formula  space group  case  method  remark  result
GaN (gallium(III) nitride)  -  Mn–H complex (Mn_Ga–H_i), most favourable atomic arrangement for each defect charge  DD-r2SCAN  the pair may not be bound; not checked against measurements  P_min (q = +2, EF at VBM), lowest principal value of the elastic dipole tensor Pij (P > 0 for expansion) 9.3 eV; intermediate principal component of the defect elastic dipole in charge state +2, Fermi energy at the valence-band maximum, positive for a defect that expands the host 9.3 eV; maximum eigenvalue of the elastic dipole tensor Pij for q = +2 and EF = E_VBM (positive = expansive) 10.8 eV
Ti (titanium)  No. 194  close-packed steps, alternately of type A and type B, between (0001) terraces, (01-19) vicinal, Lt = 11.3 Å, two inequivalent monolayer steps in alternation, unreconstructed, Ti with coordination number 11 inside 3.41 Å  DFT-PBEsol  -  z − z_bulk (z along the outward normal of the vicinal surface) -0.17 Å; average change from bulk in the lengths of bonds to neighboring atoms -2.1 %; occupied d-band center relative to the Fermi level -1.25 eV
amorphous InGaZnO4 capped with amorphous HfO2  -  Hf atom (bonded to 6 O at 2.00 to 2.20 Å; 2.5 Å from the defect's centre; 4.9 Å into the amorphous HfO2 from the interface) at an O vacancy (charge +2; 3.3 Å into the amorphous HfO2 from the interface) in a stack  PBEsol ΔSCF on HSE06 geometries  atoms' shifts narrowly missed their lab check; one small model of the interface; the frozen core made Hf's shifts 21% too large in test molecules  change in the same atom's Hf 4f binding energy on introducing the defect 0.29 eV; initial-state contribution to the Hf 4f core-level shift relative to the same atom without the defect 0.26 eV; contribution of final-state screening to the hafnium 4f XPS shift compared with the same atom without the defect 0.03 eV
layered hexagonal (held flat) AlN with Mg on 25% of the cation sites and Hf on 25% of the cation sites, with the dopants filling adjacent basal planes in turn  -  unstrained Al24Mg12Hf12N48 supercell  DFT-PBEsol  not checked against measurements  relative energy (wurtzite phase = 0) -9.4 meV per formula unit
bixbyite In2O3  Ia-3  Ir on In's site, charge +1, spin 1/2, on the In site with 6 O at a mean 2.18 Å, about Ci symmetry, nucleus: In with 6 O at 2.13 to 2.26 Å, 3.35 Å from the atom with the most spin, mean of 2 alike  DD-PBE0 on HSE06 geometries  -  CQ(¹¹⁵In) 155 MHz; ∫(ρ↑ − ρ↓) dV over the atom's Voronoi cell -0.001 electrons
zincblende SiGe  -  Zn at an interstitial site, an ordered alloy, charge +1, spin 1/2, about Td symmetry, nucleus: Si with 4 Ge at 2.40 Å, 4.63 Å from the atom with the most spin, mean of 12 alike  PBEsol on HSE06 geometries  another electronic state than HSE06's; not a gapped ground state in this method; the isotropic part lacks core polarization  Si-29 contact hyperfine constant 0.09 MHz; silicon-29 dipolar hyperfine coupling constant (A∥ − A_iso)/2 0.03 MHz
clean Cu2O(111) slab  -  surface Cu atom (bonded to 2 O; 0.7 Å below the adsorbate-free surface's top heavy atom) beside reacted GaMe3 (split into C2H6Ga (on O) and CH3O (with O from the slab, with no bond to the surface)), surface concentration Γ = 0.81 nm⁻²  r2SCAN on r2SCAN+rVV10 geometries  another termination may be more stable; the surface is metastable, as it has a lower form; includes a rearrangement of the slab; other products may be lower  ground-state Bader charge of Cu 0.58 e; Bader charge on Cu in the core-hole state, including the charge of the hole 1.12 e
reaction Ta(NH2)Cp2* → TaCp2(NH)* + H* on N-terminated ε-TaN(10-11)  -  -  RPBE//rev-vdW-DF2  -  activation energy from the adsorbed reactant 1.23 eV
clean (0001) surface of ruthenium  -  band of the umbrella of CH3 bonded to In (2 modes per cell) at the reacting site after the step InMe3 → InMe2* + Me*, 1.0 nm² supercell  r2SCAN+rVV10  such values missed their lab check in r2SCAN+rVV10; the product may have lower forms  harmonic wave number of the lowest-energy mode in the band 1123 cm⁻¹; ν̃_harm of the band's highest-wavenumber component 1127 cm⁻¹
zinc and titanium co-doped Al0.67Sc0.33N, hexagonal BN-like polymorph with planarity enforced, 2.08% and 2.08% of cation sites respectively  -  zero stress, one Al30Sc16TiZnN48 special quasirandom structure (SQS)  DFT (r2SCAN)  not checked against measurements  relative energy (wurtzite phase = 0) 74.4 meV per formula unit
monoclinic gallium(III) oxide  -  W incorporated on the Ga sublattice, charge +1, spin 1, on the Ga site with 6 O at a mean 2.00 Å, about C1 symmetry, nucleus: Ga with 6 O at 1.91 to 2.13 Å, 3.13 Å from the atom with the most spin  PBEsol on HSE06 geometries  -  CQ(⁶⁹Ga) 9.07 MHz; ∫(ρ↑ − ρ↓) dV over the atom's Voronoi cell 0.019 electrons
amorphous SiO2 with a surface OH density of 4.1 nm⁻²  -  band of the antisymmetric N-C stretch of CH3 bonded to N (mixed with the antisymmetric Si-O stretch of O bonded to two Si; the lower in wavenumber of 2 such; one mode per cell) at the reacting site after the step O-H* + SiMe2(NMe2)2 → O-SiMe(NMe2)2* + CH4, 1.5 nm² supercell  r2SCAN+rVV10  one small patch, and a learned potential made the glass; the product may have lower forms  d_avg of the bonds involved in the stretching mode 1.471 Å; Cartesian force constant of the bonded pair projected onto the bond axis 18.5 eV/Å²; relative weight of the specified vibration in the band 40 %
Ge dangling bond (backed by two Si and one Ge) with N in place of the Ge near the interface of SiO2 on relaxed Si0.25Ge0.75(001)  -  distance from interface 1 into the Si0.25Ge0.75: 1.4 Å  hybrid DFT (HSE06)  one site in one model; this method missed its lab check  isotropic Ge-73 hyperfine coupling constant of the atom with the largest spin density, charge state +1 -134.9 MHz
aqueous oxidation of the Si-Si bond of SiH(OSiH3)2-SiH3 (a cluster model of silicon's native oxide) by peracetic acid with HF  -  1 mol dm⁻³ preassociated etchant, 3 further water molecules treated explicitly, oxidation in more than one elementary step  ωB97M-V/C-PCM//B3LYP-D4  this method missed its lab check  free energy of the pre-reaction complex with respect to the isolated reactants at 25 °C 37.7 kJ mol⁻¹; ΔG(separated reactants → TS1) for Si-O formation with 3 H transfers at 25 °C 83.2 kJ mol⁻¹; ΔG(INT) vs. separated reactants (adduct, 25 °C) 73.7 kJ mol⁻¹; ΔG(25 °C) for separated reactants → TS2 (Si–Si and O–O cleavage with Si–O formation and H transfer) 101.7 kJ mol⁻¹; Gibbs free energy change from the separated reactants to the product complex at 25 °C -528.4 kJ mol⁻¹
Al2La  No. 227  O–vacancy complex (O_i–V_Al)  DFT (r2SCAN)  not checked against measurements  ΔEf relative to the most stable O site (Al-rich limit set by E_f = 0 for a native defect) 1.87 eV; ΔEf relative to the most stable O site (La-rich limit set by E_f = 0 for a native defect) 0.55 eV; formation energy relative to the most stable O site, at the midpoint of the chemical potential range 1.21 eV
diamond(100)(2×1) with each dimer atom capped by one F  -  etch step (*C)2(*CF)CF + F(g) → (*C)(*CF)CF2 + *C• (F• breaking the C-C back bond), surface unit cell of 1.01 nm²  HSE06-D3(BJ)//r2SCAN+rVV10 with a CCSD(T) cluster correction  this method missed its lab check on barriers; semilocal DFT tends to lower or remove radicals' barriers  intrinsic barrier from the adsorbed state 3.44 eV; energy of the TS referenced to the separated reactants 3.42 eV; backward reaction barrier 1.32 eV
a-In–Ga–Zn–O with cation ratio In:Ga:Zn = 5:1:6  -  In atom (bonded to 5 O at 2.06 to 2.38 Å), defect-free quenched configuration #7  LAK on r2SCAN geometries  such values missed their lab check, which had only other elements; a learned potential made the glass; the sign means little, as η is near 1  ¹¹⁵In NMR quadrupolar coupling parameter C_Q -271 MHz
amorphous Al2O3 on (-201) β-Ga2O3  -  Al atom (bonded to 5 O at 1.76 to 2.04 Å; 3.2 Å from the defect's centre; 3.8 Å into the amorphous Al2O3 from the interface) at an O vacancy (charge +2; 1.9 Å into the amorphous Al2O3 from the interface) in a stack  hybrid DFT (HSE06)  one small model of the interface; the glass has partly ordered  IAO-derived net atomic charge q(Al) in the ground state 1.35 e
the aqueous cleavage of the Si-Si bond of SiH2-Si on an edge of a ten-atom cage cut from silicon and capped with H, as on a (100) face (a cluster model of silicon) by OH⁻ with N(CH3)4⁺  -  3 further explicit waters, etchant at 1 mol/L, its parts already together, associative path  ωB97M-V/SMD//B3LYP-D4  this method missed its lab check  gas-phase electronic contribution to the activation free energy at 25 °C -94.4 kJ mol⁻¹; continuum solvation component of the Gibbs free energy barrier at 25 °C 64.5 kJ mol⁻¹; ΔZPE‡ at 25 °C 9.7 kJ mol⁻¹; finite-temperature enthalpy correction to the Gibbs free energy barrier (without ZPVE) at 25 °C -1.1 kJ mol⁻¹; entropic contribution (−TΔS‡) to the Gibbs free energy of activation at 25 °C 58.9 kJ mol⁻¹
the aqueous cleavage of the Si-N bond of Si(SiH3)2(NH2)-NHSiH3 (a cluster model of silicon-rich nitride) by HF2⁻  -  3 further explicit waters, etchant at 1 mol/L, an alternative to the lowest path found, associative path  PBE0-D3(BJ)/SMD//B3LYP-D4  this method missed its lab check; ωB97M-V's Si-N barriers are far below those from measured etch rates  Gibbs free energy barrier at 25 °C (largest rise from the reactants or any preceding minimum) 58.3 kJ mol⁻¹
tetragonal (P42/nmc) ZrO2  -  clamped to the polar phase's (101) plane at -1% biaxial strain, in its own lowest orientation  r2SCAN+rVV10  this method missed its lab check  energy relative to the polar orthorhombic Pca2_1 film 28.5 meV per formula unit
surface reaction Ni(CH2CHCH2)2* → Ni(CH2CHCH2)(CH2CCH2)* + H* on silicon-terminated NiSi2(111) precovered with 5.2 CH3/nm²  -  1.15 nm² surface supercell  harmonic transition-state theory on rev-vdW-DF2  this method missed its lab check on clean surfaces' barriers; the surface itself rearranges; may be too fast, as any rise to the separated fragments isn't counted  log₁₀ of the forward rate constant kf (s⁻¹) at 200 °C -2.8; log₁₀ of the forward rate constant kf (s⁻¹) at 300 °C -0.1; log₁₀ of the forward rate constant kf (s⁻¹) at 400 °C 1.9; log10 of the reactive uptake coefficient at 300 °C, excluding site blocking by the layer -5.5
a-In–Ga–Zn–O with cation ratio In:Ga:Zn = 1:3:6  -  In atom (bonded to 6 O; 3.61 Å from the defect) at an O vacancy (charge +2; the missing O was bonded to 1 Ga and 3 Zn; nearest metals Zn at 1.7 Å, Ga at 2.3 Å, Ga at 2.6 Å, Zn at 2.8 Å and Zn at 2.8 Å)  HSE06 on r2SCAN geometries  such values missed their lab check, which had only other elements; a learned potential made the glass; includes a lasting rearrangement of the glass  ¹¹⁵In NMR quadrupolar coupling parameter C_Q 247 MHz
monoclinic hafnia  -  Al–Li complex (Al_Hf–Li_i), charge +1, spin 1/2, about C1 symmetry, nucleus: O with 1 Al at 1.90 Å, 1 Li at 1.92 Å, 1 O at 2.17 Å and 2 Hf at 2.20 to 2.74 Å, with the most spin  hybrid DFT (HSE06)  -  oxygen-17 hyperfine interaction tensor eigenvalue closest to zero 26.8 MHz; ¹⁷O A-tensor eigenvalue of intermediate magnitude 27.5 MHz; ¹⁷O HFC principal value Aii (greatest in magnitude) -225 MHz; core correction A1c to the ¹⁷O Fermi-contact hyperfine coupling 71.8 MHz